First-principles data

At the r²SCAN level, Y<sub>6</sub>PtZn<sub>5</sub> (Cmmm, #65) shows a density of states within about 0.4 eV of the Fermi energy of 0.629 states/eV per atom. At the r²SCAN level, Ca<sub>3</sub>Pd<sub>2</sub>Ag<sub>7</sub> (R-3m, #166) shows a density of states within about 0.4 eV of the Fermi energy of 0.401 states/eV per atom. At the r²SCAN level, Ca<sub>2</sub>Ni<sub>3</sub>As<sub>4</sub> (P4mm, #99) shows an a of 4.057 Å and a unit-cell edge length c of 9.615 Å. According to TASK, a Mo<sub>Ge</sub> center in magnesium orthogermanate (I4<sub>1</sub>/amd, #141) (1 in every 4 substituted) has a net spin magnetic moment per cell of 2.007 Bohr magnetons and a maximum spin magnetic moment on a single atom of 1.713 Bohr magnetons. According to r²SCAN, a neutral V<sub>As</sub> center (next to 2 Cd and 6 Zn) in CsCdZn<sub>3</sub>As<sub>3</sub> (Pmm2, #25) (32-atom host supercell, chemical potentials taken from the elemental phases) has a formation energy E<sub>f</sub> of 1.4 eV. According to rVV10, a 2D form of VP<sub>2</sub>S<sub>6</sub> (R3, #146) (1-layer) has a vacuum work function of 5.9 eV. According to r²SCAN, a neutral Sr vacancy in Sr2AuZn4Sn3 (P-4m2) (30-atom cell) has a density of states within about 0.4 eV of the Fermi energy of 0.333 states/eV per atom. According to LDA, the (10-10) surface of Mg4AuZn3 (R-3m) (5.3 Å film) has a vacuum work function of 4.0 eV. According to r²SCAN, SrCuGe(11-20) surface (P-6m2, #187) (film thickness 8.3 Å) has a vacuum work function of 3.4 eV. According to HSE, a neutral Ba-on-Mn antisite in Ba2MnZn2As2O2 (I4/mmm) (36-atom cell) has a density of states within about 0.4 eV of the Fermi energy of 0.095 states/eV per atom, a spin polarization near E<sub>F</sub> of -4.51 %, a net spin magnetic moment per cell of 14.03 Bohr magnetons and a maximum spin magnetic moment on a single atom of 3.871 Bohr magnetons. At the HSE12 level, Bi<sub>4</sub>SeTe<sub>5</sub>(010) surface (C2/m, #12) (film thickness 6.5 Å) (remark: doubtful: the gap is so narrow that the bands may be crossed or inverted) shows a calculated minimum direct band gap of 0.433 eV. According to HSE, a 2D form of Hf<sub>2</sub>SnSe<sub>6</sub> has an a of 6.579 Å and a geometric thickness (center to center of the outermost atoms) of 3.128 Å. At the LDA level, a C<sub>N</sub> center in Zr<sub>4</sub>PN<sub>2</sub> (Cmcm, #63) (1 in every 8 substituted) (remark: doubtful: it includes the strain energy of another functional's geometry) shows a ΔE<sub>sub</sub> of 2.4 eV. At the vdW-DF-cx level, Zr<sub>6</sub>MnBi<sub>2</sub> (P-62m, #189) shows a net magnetization of 0.0 μB per atom. At the r²SCAN level, NbW<sub>3</sub>S<sub>6</sub>Se<sub>2</sub> (Imm2, #44) (remark: doubtful) shows a density of states within about 0.4 eV of the Fermi energy of 0.255 states/eV per atom. According to GGA-PBEsol, a Fe<sub>V</sub> center in VMoPtNi (Pmmm, #47) (1 in every 8 substituted) has a ΔE<sub>sub</sub> of 0.9 eV. According to r2SCAN+SOC, LaSn(001) surface (Cmcm, #63) (film thickness 6.6 Å) has a vacuum work function of 3.0 eV. At the GGA-PBEsol level, YMoN<sub>3</sub>(100) surface (Ama2, #40) (film thickness 3.7 Å) shows a calculated energy gap of 1.3 eV. According to LDA, Si substituting for Ga in AuCu2GaTe4 (I-42m) (1 in 4) has a density of states within about 0.4 eV of the Fermi energy of 0.513 states/eV per atom. At the DD-r2SCANH level, a neutral V<sub>Cd</sub> center in OsCd<sub>2</sub>C<sub>6</sub>N<sub>6</sub> (P-31m, #162) (30-atom supercell) shows a calculated maximum gap around the Fermi energy of 2.519 eV, a calculated occupied-unoccupied gap of 2.052 eV, a net spin magnetic moment per cell of 2 Bohr magnetons and a maximum spin magnetic moment on a single atom of 0.521 Bohr magnetons. According to MACE-MPA-0 (machine-learned potential), Co<sub>2</sub>Pt<sub>4</sub>Ni<sub>3</sub>(001) surface (C2/m, #12) (film thickness 12.8 Å) has a γ<sub>surf</sub> of 1.4 J/m^2. According to HSE, LaZnAs<sub>2</sub> (P4/nmm, #129) has a calculated energy gap of 0.0 eV. At the BEEF-vdW level, Sc<sub>6</sub>IrAs<sub>2</sub>(10-10) surface (P-62m, #189) (film thickness 19.0 Å) shows a vacuum work function of 3.3 eV. According to r2SCAN+D3(BJ), a 2D form of Hf<sub>2</sub>Zr<sub>3</sub>Se<sub>7</sub>Te<sub>3</sub> (Cm, #8) (1-layer) has a ΔE<sub>f</sub> of -1.3 eV per atom. According to HSE12s, Cu<sub>2</sub>InSn(100) surface (Pmmn, #59) (film thickness 8.1 Å) (remark: doubtful: it includes the strain energy of another functional's geometry) has a γ<sub>surf</sub> of 0.8 J/m^2. At the GGA-PBEsol level, Zn substituting for Cu in Ag2CuTaTe4 (P-42m) (1 in 4) (remark: doubtful) shows a ΔE<sub>sub</sub> of 0.8 eV. According to HSE, NaB<sub>6</sub>C (Amm2, #38) has a calculated energy gap of 2.5 eV. At the PET-OMAD-S (machine-learned potential) level, TiTa<sub>2</sub>C<sub>2</sub>(110) surface (C2/c, #15) (film thickness 4.4 Å) shows a γ<sub>surf</sub> of 3.6 J/m^2. At the HISS level, In<sub>2</sub>Ga<sub>2</sub>STe<sub>3</sub>(11-20) surface (R3m, #160) (film thickness 4.1 Å) shows a calculated energy gap of 1.2 eV. At the BEEF-vdW level, the (010) surface of Pt6Ni5P (Immm) (10.4 Å film) shows a net magnetization of 0.4 μB per atom. At the r²SCAN level, the (110) surface of Fr2KAlCl6 (Fm-3m) (11.2 Å film) shows a ⟨d<sub>NN</sub>⟩ of 2.660 Å, a z<sub>max</sub> − z<sub>min</sub> of the slab's atomic positions of 10.69 Å and a minimum interatomic distance of 2.247 Å. According to r2SCAN+D4, BaAu<sub>2</sub>F<sub>12</sub> (P-4m2, #115) (remark: doubtful: it includes the strain energy of another functional's geometry) has a ΔE<sub>f</sub> of -1.7 eV per atom.